| formula | system | method | remark | aluminum-27 A-tensor principal value closest to zero [MHz] | intermediate-magnitude principal component of A(²⁷Al) [MHz] | largest-magnitude principal value of the ²⁷Al hyperfine tensor [MHz] |
|---|---|---|---|---|---|---|
| aluminium nitride | Ti atom occupying an Al lattice site paired with a Ga atom occupying an Al lattice site (Ti(Al)–Ga(Al)), charge 0, spin 1/2, about C1 symmetry, nucleus: Al with 4 N at 1.87 to 1.89 Å, 3.19 Å from the atom with the most spin | HSE06 hybrid DFT | the isotropic part lacks core polarization | 6.80 | 7.65 | 9.63 |